## OH-terminated amorphous SiO2 (4.1 OH nm⁻²), reaction O-[C3H9Si]* + Ru(dmpd)2 → O-Ru(dmpd)* + [C3H9Si]dmpd (Ru(dmpd)2 = bis(2,4-dimethylpentadienyl)ruthenium) at a full inhibitor layer of (dimethylamino)trimethylsilane (bound by SiMe3(NMe2) + H* → SiC3H9* + C2H7N; 2.8 per nm²), supercell area 1.45 nm², p_gas = 10 Pa
transition-state theory on rev-vdW-DF2//r2SCAN+rVV10 results
remark: not checked against measurements; from a constrained structure, not a true saddle; one patch of a glass that a learned potential made; the final products' energy is unknown; the slab has a lower form; with estimated vibrations
log10 of the net rate per site in s⁻¹, ignoring competing reactions (150 °C): -53.5
log10 of the net rate per site in s⁻¹, ignoring competing reactions (250 °C): -43.6
log10 of the net rate per site in s⁻¹, ignoring competing reactions (350 °C): -36.8

## bare (0001) face of ruthenium, reaction RuO4 → RuO3* + O* at a full inhibitor layer of butylphosphonic acid (bound by BuPO3H2 → PC4H10O3* + ½ H2; 5.7 per nm²), less one molecule per cell,, supercell area 1.57 nm², p_gas = 10 Pa
transition-state theory on optB88-vdW//r2SCAN+rVV10 results
remark: not checked against measurements; from a constrained structure, not a true saddle; other bonds change too; the adsorbed precursor is ionized, so this holds only at about one per cell; the rate leaves out the wait in a deeper state, so may be far too fast; the reference layer relaxed to a lower form; the top may be a constrained point on the way into the layer; with estimated vibrations
log10 of the net rate per site in s⁻¹, ignoring competing reactions (150 °C): 4.3
log10 of the net rate per site in s⁻¹, ignoring competing reactions (250 °C): 4.3
log10 of the net rate per site in s⁻¹, ignoring competing reactions (350 °C): 4.2

## bare (110) face of tungsten, reaction [C5H14NSi]* + HfCp(NMe2)3 → NMe2* + [C5H14NSi]Hf(C5H5)(NMe2)2* (HfCp(NMe2)3 = (cyclopentadienyl)tris(dimethylamido)hafnium) at a full inhibitor layer of (dimethylamino)trimethylsilane (bound by SiMe3(NMe2) → SiC5H14N* + ½ H2; 2.0 per nm²), supercell area 1.48 nm², p_gas = 10 Pa
transition-state theory on r2SCAN+rVV10 results
remark: not checked against measurements; from a constrained structure, not a true saddle; the final products' energy is unknown; with estimated vibrations
log10 of the net rate per site in s⁻¹, ignoring competing reactions (150 °C): -36.1
log10 of the net rate per site in s⁻¹, ignoring competing reactions (250 °C): -30.6
log10 of the net rate per site in s⁻¹, ignoring competing reactions (350 °C): -26.8

## a-Si3N4 surface bearing 4.3 NH2 groups and 4.3 NH groups per nm², reaction [C2H3O2]* + Hf(NO3)4 → NO3* + [C2H3O2]Hf(NO3)3 at a full inhibitor layer of acetic acid (bound by AcOH + NH2* → C2H3O2* + NH3; 4.3 per nm²), less one molecule per cell,, supercell area 1.16 nm², p_gas = 10 Pa
transition-state theory on ωB97M-V//r2SCAN+rVV10 results
remark: not checked against measurements; from a constrained structure, not a true saddle; its edge-sharing tetrahedra may be unusually reactive; one patch of a glass that a learned potential made; the slab has a lower form; with estimated vibrations
log10 of the net rate per site in s⁻¹, ignoring competing reactions (150 °C): -15.0
log10 of the net rate per site in s⁻¹, ignoring competing reactions (250 °C): -10.7
log10 of the net rate per site in s⁻¹, ignoring competing reactions (350 °C): -9.5